Relaxed structures from a DFT study of these cases, among others:
- a bilayer of H-MoSeTe (Se-Mo-Te from the bottom) in AbA BaB stacking; sites lettered from the bottom, anions in capitals
- a bilayer of H-MoSeTe (Se-Mo-Te from the bottom) in AbA CbC stacking; sites lettered from the bottom, anions in capitals
- a bilayer of H-MoSeTe (Se-Mo-Te from the bottom) midway between AbA BaB and AbA CbC stacking; sites lettered from the bottom, anions in capitals
- a bilayer of H-MoSeTe (Se-Mo-Te from the bottom) in AbA AcA stacking; sites lettered from the bottom, anions in capitals
- a bilayer of H-MoSeTe (Se-Mo-Te from the bottom) sliding from AbA BaB to AbA CbC stacking; sites lettered from the bottom, anions in capitals
- a bilayer of H-MoSeTe (Se-Mo-Te from the bottom) with its upper layer shifted 1/6 of the cell's long diagonal from AbA AcA stacking; sites lettered from the bottom, anions in capitals
- a bilayer of H-MoSeTe (Se-Mo-Te from the bottom) with its upper layer shifted 5/12 of the cell's long diagonal from AbA AcA stacking; sites lettered from the bottom, anions in capitals
- a bilayer of H-MoSeTe (Se-Mo-Te from the bottom) with its upper layer shifted 7/12 of the cell's long diagonal from AbA AcA stacking; sites lettered from the bottom, anions in capitals

They can include metastable forms, forms that only their symmetry keeps from distorting, and reference structures, such as a clean host or a free molecule. Many lattices were held, and may come from another functional.

A free-standing sheet (2 Mo, 2 Se and 2 Te atoms), relaxed in r2SCAN+rVV10:
6
Lattice="2.9605 -1.7092 0 2.9605 1.7092 0 0 0 25" pbc="T T F"
Se 0 0 7.033
Mo 1.974 0 8.641
Te 0 0 10.497
Se 0 0 14.504
Mo 3.947 0 16.113
Te 0 0 17.966

A free-standing sheet (2 Mo, 2 Se and 2 Te atoms), relaxed in r2SCAN+rVV10 with the layers' lateral shift held:
6
Lattice="2.9605 -1.7092 0 2.9605 1.7092 0 0 0 25" pbc="T T F"
Se 0.003 0 7.164
Mo 1.974 0 8.772
Te 5.917 0 10.627
Se 0.99 0 14.373
Mo 4.934 0 15.982
Te 0.983 0 17.836

A free-standing sheet (2 Mo, 2 Se and 2 Te atoms), relaxed in r2SCAN+rVV10:
6
Lattice="2.9605 -1.7092 0 2.9605 1.7092 0 0 0 25" pbc="T T F"
Se 0 0 7.343
Mo 1.974 0 8.951
Te 0 0 10.807
Se 1.974 0 14.193
Mo 0 0 15.804
Te 1.974 0 17.657

A free-standing sheet (2 Mo, 2 Se and 2 Te atoms), relaxed in r2SCAN+rVV10 with the layers' lateral shift held:
6
Lattice="2.9605 -1.7092 0 2.9605 1.7092 0 0 0 25" pbc="T T F"
Se 5.919 0 7.31
Mo 1.974 0 8.917
Te 0.002 0 10.773
Se 2.465 0 14.227
Mo 0.493 0 15.837
Te 2.469 0 17.69

A free-standing sheet (2 Mo, 2 Se and 2 Te atoms), relaxed in r2SCAN+rVV10 with the layers' lateral shift held:
6
Lattice="2.9605 -1.7092 0 2.9605 1.7092 0 0 0 25" pbc="T T F"
Se 5.92 0 7.268
Mo 1.974 0 8.876
Te 0.001 0 10.731
Se 2.959 0 14.269
Mo 0.986 0 15.878
Te 2.962 0 17.732

A free-standing sheet (2 Mo, 2 Se and 2 Te atoms), relaxed in r2SCAN+rVV10 with the layers' lateral shift held:
6
Lattice="2.9605 -1.7092 0 2.9605 1.7092 0 0 0 25" pbc="T T F"
Se 0.001 0 7.268
Mo 1.974 0 8.876
Te 5.92 0 10.73
Se 3.454 0 14.27
Mo 1.48 0 15.879
Te 3.454 0 17.732

A free-standing sheet (2 Mo, 2 Se and 2 Te atoms), relaxed in r2SCAN+rVV10:
6
Lattice="2.9605 -1.7092 0 2.9605 1.7092 0 0 0 25" pbc="T T F"
Se 0 0 7.286
Mo 1.974 0 8.895
Te 0 0 10.749
Se 3.947 0 14.251
Mo 1.974 0 15.86
Te 3.947 0 17.714

A free-standing sheet (2 Mo, 2 Se and 2 Te atoms), relaxed in r2SCAN+rVV10 with the layers' lateral shift held:
6
Lattice="2.9605 -1.7092 0 2.9605 1.7092 0 0 0 25" pbc="T T F"
Se 5.918 0 7.15
Mo 1.973 0 8.757
Te 0.003 0 10.613
Se 4.932 0 14.388
Mo 2.961 0 15.997
Te 4.937 0 17.85

A free-standing sheet (2 Mo, 2 Se and 2 Te atoms), relaxed in rev-vdW-DF2:
6
Lattice="2.952 -1.7043 0 2.952 1.7043 0 0 0 25" pbc="T T F"
Se 0 0 7.048
Mo 1.968 0 8.673
Te 0 0 10.547
Se 0 0 14.454
Mo 3.936 0 16.081
Te 0 0 17.952

A free-standing sheet (2 Mo, 2 Se and 2 Te atoms), relaxed in rev-vdW-DF2 with the layers' lateral shift held:
6
Lattice="2.952 -1.7043 0 2.952 1.7043 0 0 0 25" pbc="T T F"
Se 0.003 0 7.174
Mo 1.968 0 8.799
Te 5.9 0 10.673
Se 0.987 0 14.327
Mo 4.92 0 15.955
Te 0.98 0 17.826

A free-standing sheet (2 Mo, 2 Se and 2 Te atoms), relaxed in rev-vdW-DF2:
6
Lattice="2.952 -1.7043 0 2.952 1.7043 0 0 0 25" pbc="T T F"
Se 0 0 7.364
Mo 1.968 0 8.988
Te 0 0 10.863
Se 1.968 0 14.137
Mo 0 0 15.765
Te 1.968 0 17.636

A free-standing sheet (2 Mo, 2 Se and 2 Te atoms), relaxed in rev-vdW-DF2 with the layers' lateral shift held:
6
Lattice="2.952 -1.7043 0 2.952 1.7043 0 0 0 25" pbc="T T F"
Se 5.902 0 7.327
Mo 1.968 0 8.951
Te 0.002 0 10.826
Se 2.458 0 14.174
Mo 0.491 0 15.802
Te 2.463 0 17.673

A free-standing sheet (2 Mo, 2 Se and 2 Te atoms), relaxed in rev-vdW-DF2 with the layers' lateral shift held:
6
Lattice="2.952 -1.7043 0 2.952 1.7043 0 0 0 25" pbc="T T F"
Se 5.903 0 7.283
Mo 1.968 0 8.908
Te 0.001 0 10.782
Se 2.951 0 14.219
Mo 0.984 0 15.846
Te 2.954 0 17.717

A free-standing sheet (2 Mo, 2 Se and 2 Te atoms), relaxed in rev-vdW-DF2 with the layers' lateral shift held:
6
Lattice="2.952 -1.7043 0 2.952 1.7043 0 0 0 25" pbc="T T F"
Se 0.001 0 7.281
Mo 1.968 0 8.907
Te 5.903 0 10.78
Se 3.444 0 14.22
Mo 1.476 0 15.847
Te 3.444 0 17.719

A free-standing sheet (2 Mo, 2 Se and 2 Te atoms), relaxed in rev-vdW-DF2:
6
Lattice="2.952 -1.7043 0 2.952 1.7043 0 0 0 25" pbc="T T F"
Se 0 0 7.304
Mo 1.968 0 8.929
Te 0 0 10.802
Se 3.936 0 14.198
Mo 1.968 0 15.824
Te 3.936 0 17.696

A free-standing sheet (2 Mo, 2 Se and 2 Te atoms), relaxed in rev-vdW-DF2 with the layers' lateral shift held:
6
Lattice="2.952 -1.7043 0 2.952 1.7043 0 0 0 25" pbc="T T F"
Se 5.901 0 7.156
Mo 1.968 0 8.78
Te 0.003 0 10.654
Se 4.918 0 14.346
Mo 2.952 0 15.973
Te 4.922 0 17.844

A free-standing sheet (2 Mo, 2 Se and 2 Te atoms), relaxed in optB86b-vdW:
6
Lattice="2.949 -1.7026 0 2.949 1.7026 0 0 0 25" pbc="T T F"
Se 0 0 7.044
Mo 1.966 0 8.669
Te 0 0 10.544
Se 0 0 14.456
Mo 3.932 0 16.084
Te 0 0 17.956

A free-standing sheet (2 Mo, 2 Se and 2 Te atoms), relaxed in optB86b-vdW with the layers' lateral shift held:
6
Lattice="2.949 -1.7026 0 2.949 1.7026 0 0 0 25" pbc="T T F"
Se 0.003 0 7.169
Mo 1.966 0 8.794
Te 5.894 0 10.669
Se 0.986 0 14.331
Mo 4.915 0 15.959
Te 0.979 0 17.831

A free-standing sheet (2 Mo, 2 Se and 2 Te atoms), relaxed in optB86b-vdW:
6
Lattice="2.949 -1.7026 0 2.949 1.7026 0 0 0 25" pbc="T T F"
Se 0 0 7.359
Mo 1.966 0 8.984
Te 0 0 10.86
Se 1.966 0 14.14
Mo 0 0 15.77
Te 1.966 0 17.641

A free-standing sheet (2 Mo, 2 Se and 2 Te atoms), relaxed in optB86b-vdW with the layers' lateral shift held:
6
Lattice="2.949 -1.7026 0 2.949 1.7026 0 0 0 25" pbc="T T F"
Se 5.896 0 7.322
Mo 1.966 0 8.947
Te 0.002 0 10.822
Se 2.455 0 14.178
Mo 0.491 0 15.807
Te 2.46 0 17.678

A free-standing sheet (2 Mo, 2 Se and 2 Te atoms), relaxed in optB86b-vdW with the layers' lateral shift held:
6
Lattice="2.949 -1.7026 0 2.949 1.7026 0 0 0 25" pbc="T T F"
Se 5.897 0 7.277
Mo 1.966 0 8.903
Te 0.001 0 10.777
Se 2.948 0 14.223
Mo 0.983 0 15.851
Te 2.951 0 17.723

A free-standing sheet (2 Mo, 2 Se and 2 Te atoms), relaxed in optB86b-vdW with the layers' lateral shift held:
6
Lattice="2.949 -1.7026 0 2.949 1.7026 0 0 0 25" pbc="T T F"
Se 0 0 7.273
Mo 1.966 0 8.899
Te 5.897 0 10.773
Se 3.441 0 14.227
Mo 1.474 0 15.855
Te 3.44 0 17.727

A free-standing sheet (2 Mo, 2 Se and 2 Te atoms), relaxed in optB86b-vdW:
6
Lattice="2.949 -1.7026 0 2.949 1.7026 0 0 0 25" pbc="T T F"
Se 0 0 7.296
Mo 1.966 0 8.922
Te 0 0 10.796
Se 3.932 0 14.204
Mo 1.966 0 15.831
Te 3.932 0 17.704

A free-standing sheet (2 Mo, 2 Se and 2 Te atoms), relaxed in optB86b-vdW with the layers' lateral shift held:
6
Lattice="2.949 -1.7026 0 2.949 1.7026 0 0 0 25" pbc="T T F"
Se 5.895 0 7.15
Mo 1.966 0 8.776
Te 0.003 0 10.65
Se 4.913 0 14.35
Mo 2.949 0 15.978
Te 4.917 0 17.85

A free-standing sheet (2 Mo, 2 Se and 2 Te atoms), relaxed in LDA:
6
Lattice="2.9054 -1.6775 0 2.9054 1.6775 0 0 0 25" pbc="T T F"
Se 0 0 7.084
Mo 1.937 0 8.69
Te 0 0 10.55
Se 0 0 14.45
Mo 3.874 0 16.059
Te 0 0 17.916

A free-standing sheet (2 Mo, 2 Se and 2 Te atoms), relaxed in LDA with the layers' lateral shift held:
6
Lattice="2.9054 -1.6775 0 2.9054 1.6775 0 0 0 25" pbc="T T F"
Se 0.003 0 7.23
Mo 1.937 0 8.837
Te 5.808 0 10.697
Se 0.971 0 14.303
Mo 4.843 0 15.913
Te 0.965 0 17.77

A free-standing sheet (2 Mo, 2 Se and 2 Te atoms), relaxed in LDA:
6
Lattice="2.9054 -1.6775 0 2.9054 1.6775 0 0 0 25" pbc="T T F"
Se 0 0 7.454
Mo 1.937 0 9.061
Te 0 0 10.923
Se 1.937 0 14.077
Mo 0 0 15.69
Te 1.937 0 17.546

A free-standing sheet (2 Mo, 2 Se and 2 Te atoms), relaxed in LDA with the layers' lateral shift held:
6
Lattice="2.9054 -1.6775 0 2.9054 1.6775 0 0 0 25" pbc="T T F"
Se 5.808 0 7.412
Mo 1.937 0 9.018
Te 0.002 0 10.88
Se 2.419 0 14.12
Mo 0.484 0 15.731
Te 2.424 0 17.588

A free-standing sheet (2 Mo, 2 Se and 2 Te atoms), relaxed in LDA with the layers' lateral shift held:
6
Lattice="2.9054 -1.6775 0 2.9054 1.6775 0 0 0 25" pbc="T T F"
Se 5.81 0 7.353
Mo 1.937 0 8.96
Te 0.001 0 10.82
Se 2.904 0 14.18
Mo 0.968 0 15.79
Te 2.908 0 17.647

A free-standing sheet (2 Mo, 2 Se and 2 Te atoms), relaxed in LDA with the layers' lateral shift held:
6
Lattice="2.9054 -1.6775 0 2.9054 1.6775 0 0 0 25" pbc="T T F"
Se 0 0 7.344
Mo 1.937 0 8.952
Te 0 0 10.811
Se 3.39 0 14.189
Mo 1.453 0 15.798
Te 3.39 0 17.656

A free-standing sheet (2 Mo, 2 Se and 2 Te atoms), relaxed in LDA:
6
Lattice="2.9054 -1.6775 0 2.9054 1.6775 0 0 0 25" pbc="T T F"
Se 0 0 7.368
Mo 1.937 0 8.976
Te 0 0 10.835
Se 3.874 0 14.165
Mo 1.937 0 15.774
Te 3.874 0 17.632

A free-standing sheet (2 Mo, 2 Se and 2 Te atoms), relaxed in LDA with the layers' lateral shift held:
6
Lattice="2.9054 -1.6775 0 2.9054 1.6775 0 0 0 25" pbc="T T F"
Se 5.809 0 7.198
Mo 1.937 0 8.805
Te 0.002 0 10.665
Se 4.841 0 14.335
Mo 2.905 0 15.944
Te 4.844 0 17.802

A free-standing sheet (2 Mo, 2 Se and 2 Te atoms), relaxed in r2SCAN+rVV10 with the layers' lateral shift held:
6
Lattice="2.9605 -1.7092 0 2.9605 1.7092 0 0 0 25" pbc="T T F"
Se 2.96 1.706 7.221
Mo 1.974 0 8.829
Te 2.961 -1.706 10.684
Se 2.96 0.424 14.316
Mo 0.987 0.427 15.925
Te 2.961 0.431 17.779
